{"compound": "low-density amorphous InGaZnO4 (4.75 g/cm³)", "system": "O atom (bonded to 3 In and 1 Ga; 3.19 Å from the defect) at interstitial H (charge -1; as a hydroxyl; nearest metals In at 2.5 Å, Zn at 2.6 Å, In at 2.8 Å, Zn at 2.8 Å and Zn at 2.8 Å)", "method": "r2SCAN", "remark": "not checked against measurements; a learned potential made the glass; metals trap two of the electrons, and in HSE06 such forms are almost never as stable as charge +1; includes a lasting rearrangement of the glass; without the cell's charged background, about 0.2 eV higher per unit of positive charge; with the core hole its sign may differ", "O 1s BE shift (initial state only) vs. mean O BE of the defect-free film [eV]": -0.16, "ΔEB(O 1s, initial state) with respect to the same site in the defect-free cell [eV]": 0.14}